Task: estimate the GGA-PBEsol result for Pr2SnAu2 (P4/mbm, tetragonal).
Answer: DOS near EF (about ±0.2 eV) 3.122 states/eV per atom, spin polarisation in the vicinity of the Fermi level 82.38 % and highest spin magnetic moment among all atomic sites 2.014 Bohr magnetons

Q: What does r2SCAN meta-GGA give for TiNiSi4 (R-3m, rhombohedral) (-0.5% uniaxial strain along [11-20])?
A: The DOS near EF (about ±0.2 eV) is 0.312 states/eV per atom.

Task: estimate the DFT-LDA result for VGe3 (Pm-3n, cubic) (+2.4% uniaxial strain along [111]).
Answer: DOS near EF (about ±0.2 eV) 0.680 states/eV per atom, spin polarisation in the vicinity of the Fermi level -26.17 % and highest spin magnetic moment among all atomic sites 1.216 Bohr magnetons

Task: estimate the r2SCAN meta-GGA result for Co4GePt (P-6m2, hexagonal).
Answer: DOS near EF (about ±0.2 eV) 0.987 states/eV per atom, spin polarisation in the vicinity of the Fermi level -65.61 % and highest spin magnetic moment among all atomic sites 2.039 Bohr magnetons

Task: estimate the MS2 result for δ-TiN.
Answer: DOS near EF (about ±0.2 eV) 0.398 states/eV per atom and average Fermi velocity 7.476 10⁵ m/s

Q: What does DFT-LDA give for Fe2Co3Ni (P3m1, trigonal)?
A: The DOS near EF (about ±0.2 eV) is 1.229 states/eV per atom, the spin polarisation in the vicinity of the Fermi level is -59.10 % and the highest spin magnetic moment among all atomic sites is 2.474 Bohr magnetons.

Task: estimate the r2SCAN meta-GGA result for LaTi2AlO6 (Cm, monoclinic) (on the lattice of LaTi2SbO6).
Answer: DOS near EF (about ±0.2 eV) 0.214 states/eV per atom

Q: What does DFT-LDA give for PtNi2Si6 (I4/mmm, tetragonal) (at 4.5 GPa)?
A: The DOS near EF (about ±0.2 eV) is 0.283 states/eV per atom.

Q: What does PBE+D3 give for a 2D slab of CuTe (+1% biaxial strain in its plane)?
A: The DOS near EF (about ±0.2 eV) is 0.335 states/eV per atom.

Task: estimate the optB88-vdW result for CaPt2Cd (Fm-3m, cubic) (remark: doubtful).
Answer: DOS near EF (about ±0.2 eV) 0.433 states/eV per atom

Task: estimate the GGA-PBE result for a sheet of NiSBr.
Answer: DOS near EF (about ±0.2 eV) 0.632 states/eV per atom

Task: estimate the PBE+D3(BJ) result for TaMoSSe3 (P3m1, trigonal) (-2% biaxial strain in the (0001) plane).
Answer: DOS near EF (about ±0.2 eV) 0.452 states/eV per atom, energy difference ΔE with respect to the unstrained lattice 12.14 meV atom⁻¹ and average of the two in-plane principal stresses (tension taken as positive) -4.827 GPa

Task: estimate the GGA-PBEsol result for AgCu2Au (P3m1, trigonal) (+2.4% biaxial strain in the (10-10) plane, other dimensions held).
Answer: DOS near EF (about ±0.2 eV) 0.301 states/eV per atom and average Fermi velocity 10.99 10⁵ m/s

Q: What does GGA-PBE give for In2BAs3 (P3m1, trigonal)?
A: The DOS near EF (about ±0.2 eV) is 0.067 states/eV per atom.

Q: What does PBE+U give for PbCuHfO4 (I4mm, tetragonal)?
A: The DOS near EF (about ±0.2 eV) is 0.112 states/eV per atom.

Task: estimate the DFT-LDA result for TiWZn6 (P4/mmm) (+3% biaxial strain in the (001) plane).
Answer: DOS near EF (about ±0.2 eV) 0.383 states/eV per atom, energy difference ΔE with respect to the unstrained lattice 15.66 meV atom⁻¹ and average of the two in-plane principal stresses (tension taken as positive) 6.168 GPa

Q: What does GGA-PBE give for RhGe (Pm-3m)?
A: The DOS near EF (about ±0.2 eV) is 1.179 states/eV per atom, the average Fermi velocity is 3.511 10⁵ m/s, the elastic modulus C11 is 148.5 GPa, the elastic modulus C12 is 189.3 GPa and the elastic modulus C44 is 41.57 GPa.

Q: What does GGA-PBE give for Ag4SrP2 (R-3m, rhombohedral)?
A: The DOS near EF (about ±0.2 eV) is 0.093 states/eV per atom.

Task: estimate the GGA-PBE result for NbSi2C3 (Imm2, orthorhombic).
Answer: DOS near EF (about ±0.2 eV) 0.415 states/eV per atom

Q: What does DFT-LDA give for MoCrSe6 (Pm, monoclinic) (at 3 GPa)?
A: The DOS near EF (about ±0.2 eV) is 0.358 states/eV per atom.

Task: estimate the PBE+SOC result for ordered Ga0.5In0.5N (P4/mmm, tetragonal) (remark: doubtful: the average over energy may be far from the value at the Fermi level itself, and can even change the other way).
Answer: DOS near EF (about ±0.2 eV) 0.122 states/eV per atom

Task: estimate the GGA-PBEsol result for Fe2NF (P-4m2) (at 5 GPa).
Answer: DOS near EF (about ±0.2 eV) 0.934 states/eV per atom, average Fermi velocity 2.217 10⁵ m/s, spin polarisation in the vicinity of the Fermi level -61.27 % and highest spin magnetic moment among all atomic sites 1.434 Bohr magnetons

Q: What does PW91 give for TaNi2 (I4/mmm, tetragonal)?
A: The DOS near EF (about ±0.2 eV) is 0.453 states/eV per atom and the average Fermi velocity is 4.085 10⁵ m/s.

Task: estimate the r2SCAN meta-GGA result for Nb4W3Mo (Pm) (-4.5% biaxial strain in the (001) plane).
Answer: DOS near EF (about ±0.2 eV) 0.548 states/eV per atom, energy difference ΔE with respect to the unstrained lattice 66.23 meV atom⁻¹ and average of the two in-plane principal stresses (tension taken as positive) -15.60 GPa